crystal, symmetry, case, functional, remark, result
Ca2Ge3O8, R-3c, -, hybrid DFT (HSE06), -, computed energy band gap 3.19 eV
Ca5Tc6O24, C2, -, hybrid DFT (HSE06), the magnetic order is undecided, magnetic moment 0.06 μB/atom
La2NiMnO6, P21/c, -, r2SCAN+U, -, shear modulus 82 GPa; Young's modulus (Y) 211 GPa
Y3Pd2, P4/mbm, -, DFT (r2SCAN), -, heat of formation -0.72 eV per atom
Rh7Au5Be10, Amm2, -, DFT (r2SCAN), -, volume 11.7 Å³/atom
ThNi2Si2, I4/mmm, "(102) slab, non-spin-polarized", DFT (r2SCAN), -, E_vac − E_F 4.22 eV
La2Th, I4/mmm, -, "RPA on RPBE's orbitals, for r2SCAN+rVV10's lowest face", -, surface energy γ (RPA) 0.79 J/m^2
TaNiB2, Pnma, -, DFT (r2SCAN), -, magnetic moment 0.00 μB/atom
V3Ni9Cu2Zn2, P21/m, -, DFT (r2SCAN), the magnetic order is undecided, maximum local magnetic moment 0.33 μ_B; saturation magnetisation μ_0M_s 0.00 T; absolute spin polarisation at the Fermi level 0.00 %; energy of the lowest non-ferromagnetic order relative to the ferromagnetic state -1 meV per magnetic atom
BaScGe, I4/mmm, -, DFT (r2SCAN), -, shear modulus 25 GPa; Young's modulus (Y) 59 GPa
Hg30Be8SnTcSe40, P1, -, r2SCAN+rVV10, the magnetic order is undecided, magnetic moment 0.06 μB/atom
Ti2Sn3TaSe3S3, P63, -, r2SCAN+rVV10, -, density ρ 6.01 g/cm³; E_compound − E_competing phases 109 meV per atom; atomisation energy per atom 4.75 eV per atom; DOS(E_F) 0.45 per eV per atom
NaAg3HfTe4, P-43m, -, DFT (r2SCAN), -, density ρ 5.86 g/cm³; E_compound − E_competing phases 6 meV per atom; atomisation energy per atom 3.38 eV per atom
ZnBe2S3, P61, -, hybrid DFT (HSE06), -, computed energy band gap 4.81 eV
Cs3Sc8Zr4O8N8, Cm, -, r2SCAN+rVV10, -, bulk modulus B_0 130 GPa
IrCu2Zn5, P4/mmm, (112) surface, DFT (r2SCAN), -, E_vac − E_F 4.77 eV
EuO, Fm-3m, (100) slab, DFT (r2SCAN), "on (100), N next to Eu, H to O", "adsorption energy ΔE_ads of NH3 dissociated into neighboring fragments, calculated with r2SCAN 0.02 eV"
Ti2GeO6, P42/mnm, -, hybrid DFT (HSE06), -, computed min. direct gap 2.98 eV; computed E_g^SOC 2.98 eV
BaIrO4, P-1, -, DFT (r2SCAN), -, heat of formation -1.58 eV per atom
Zr3N2S2, R-3m, (0001) slab, r2SCAN+D4, -, specific surface energy 0.15 J/m^2
Ti3O, P6322, -, DFT (r2SCAN), -, bulk modulus B_0 166 GPa
L12 ScPt3, Pm-3m, -, revTPSS, -, density ρ 16.92 g/cm³; DOS(E_F) 0.73 per eV per atom
K3ScAs2, Ibam, (110) slab, DFT (r2SCAN), -, specific surface energy 0.35 J/m^2
Hf6C2N5, C2/m, -, DFT (r2SCAN), -, density ρ 12.69 g/cm³; E_compound − E_competing phases 238 meV per atom; atomisation energy per atom 7.44 eV per atom; DOS(E_F) 0.21 per eV per atom